mBEEF predicts that the (100) surface of Pb₂Cd₂SnSe₅ in R-3m, no. 166 (10.7 Å film) has an electron affinity of 4.29 eV.
GGA-PBEsol gives the (100) surface of MgZn₂Se₂Te in Imm2, no. 44 (8.3 Å film) an electron affinity of 3.59 eV.
r²SCAN+rVV10 gives the (11-20) surface of BaPtTeO₆ in P312, no. 149 (10.5 Å film) (remark: doubtful: the cells may differ in a second way, such as a distortion that only some of them made, so their differences needn't come from the stated change) an electron affinity of 4.62 eV.
HSE06 predicts that a sheet of Tl₂ReBr₆ in C2/m, no. 12 (2 layers) (remark: not the ground state) has an electron affinity of 4.37 eV.
r²SCAN gives the (111) surface of Mg₂RuH₆ in Fm-3m, no. 225 (3.8 Å film) an electron affinity of 1.64 eV.
MGGAC gives the (110) surface of MgC₂ in P4₂/mnm, no. 136 (5.5 Å film) an electron affinity of 2.98 eV.
HISS predicts that the (010) surface of HgZnS₂ in Pna2₁, no. 33 (7.9 Å film) has an electron affinity of 3.90 eV.
HSE06 gives tantalum at the zirconium position in a sheet of ZrTiI₄ (1 in 6) (remark: doubtful) an electron affinity of 3.37 eV.
LAK gives the (010) surface of Mg₂BN₂Br in C2/c, no. 15 (9.9 Å film) an electron affinity of 2.69 eV.
r²SCAN gives the (100) surface of Mg₂CdZn₂Te₅ in I-4m2, no. 119 (4.4 Å film) an electron affinity of 3.11 eV.
HSE06 gives the (010) surface of Sc₂InN₃ in C2/c, no. 15 (4.8 Å film) an electron affinity of 3.97 eV.
MS1 predicts that the (110) surface of LuTaO₄ in C2/m, no. 12 (11.3 Å film) has an electron affinity of 2.20 eV.
HSE06 gives the (11-20) surface of SrGeF in R-3m, no. 166 (8.1 Å film) an electron affinity of 2.70 eV.
GGA-PBEsol gives a sheet of Te₂As₂S an electron affinity of 5.09 eV.
r²SCAN predicts that the (100) surface of InTaO₄ in Cmmm, no. 65 (10.1 Å film) has an electron affinity of 6.40 eV.
GGA-PBEsol gives the (010) surface of Ag₂HgSiSe₃Te in Cm, no. 8 (12.5 Å film) an electron affinity of 4.76 eV.
HSE06 gives lead at the bismuth position in a sheet of NiBi₂F₈ (1 in 6) (remark: not the ground state) an electron affinity of 6.99 eV.
SCAN gives the (11-20) surface of Ba₂NH in P-3m1, no. 164 (5.8 Å film) an electron affinity of 1.08 eV.
GGA-PBEsol gives the (11-20) surface of CsLiTlBi in R3m, no. 160 (4.9 Å film) an electron affinity of 2.49 eV.
LDA gives the (11-20) surface of CsClF₆ in R-3, no. 148 (11.8 Å film) an electron affinity of 5.29 eV.
HSE06+D3(BJ) gives a sheet of PbCdBr₂I₂ in C2/m, no. 12 (4 layers) an electron affinity of 3.53 eV.
r²SCAN predicts that a sheet of WMoSSe3 in Pm (2 layers) (remark: doubtful) has an electron affinity of 4.42 eV.
HSE06 gives the (010) surface of Cs₄PtO₄ in C2/m, no. 12 (6.6 Å film) an electron affinity of 1.21 eV.
GGA-PBEsol predicts that the (010) surface of Mn₂HfWO₈ in Cmmm, no. 65 (7.0 Å film) (remark: not the ground state) has an electron affinity of 5.43 eV.